## tetragonal intermetallic Fe₅Co₂Pt₂Ni(1 1 0) surface in P4mm, d_slab = 7.6 Å
GGA-PBEsol results
E_vac − EF: 4.98 eV

## monoclinic Rb₂NbF₂Br₄(1 1 0) surface in C2/m, d_slab = 11.9 Å
GGA-PBEsol results
remark: doubtful: a missing or small moment may come from starting with too little spin, or none
E_vac − EF: 4.04 eV

## La3RhPt2Sn3 in P-62m, (10-10) surface, 13.1 Å film
r2SCAN meta-GGA results
E_vac − EF: 2.72 eV

## ZrGe3 in Cmcm, (001) surface, 11.5 Å film
GGA-PBEsol results
E_vac − EF: 4.37 eV

## monoclinic intermetallic Ni₂Cu(0 0 1) surface in C2/c, d_slab = 4.0 Å
HSE06 hybrid DFT results
remark: doubtful: the cells may be in different spin or electronic states, so their differences needn't come from the stated change
E_vac − EF: 4.21 eV

## tetragonal intermetallic HfPd₅In₄(1 1 0) surface in P4/mmm, d_slab = 9.4 Å
r2SCAN meta-GGA results
E_vac − EF: 4.40 eV

## tetragonal intermetallic Rh₅CuAl₄(1 1 0) surface in P4/mmm, d_slab = 6.3 Å
r2SCAN meta-GGA results
E_vac − EF: 4.83 eV

## monoclinic intermetallic Fe₃Pt₂Pd(0 0 1) surface in P2/m, d_slab = 6.5 Å
r2SCAN meta-GGA results
E_vac − EF: 4.87 eV

## Ta3W3Mo in R3m, (11-20) surface, 6.8 Å film
GGA-PBEsol results
E_vac − EF: 4.83 eV

## PtCu2 in P-3m1, (11-20) surface, 4.0 Å film
r2SCAN+SOC results
E_vac − EF: 4.83 eV

## magnesium gold antimonide MgAuSb, slab model of the (110) surface, ~11 Å thick, indexed on the ordered crystal's axes, outermost Mg replaced by Sn
r2SCAN meta-GGA results
remark: doubtful
E_vac − EF: 4.34 eV

## hexagonal Ti₄GeC₂Bi(112̄0) surface in P6̄m2, d_slab = 4.7 Å
r2SCAN meta-GGA results
E_vac − EF: 3.79 eV